{"compound": "Co2NiS4", "space_group": "Fd-3m, no. 227", "method": "optB86b-vdW", "DOS near E_F (about ±0.4 eV) [states/eV per atom]": 0.522}
{"compound": "Sn2STe", "system": "free-standing 2D crystal, +2% in-plane biaxial strain", "method": "PBE", "E_strained − E_unstrained [meV per atom]": 7.247, "mean in-plane 2D stress (positive = tensile) [N/m]": 1.163}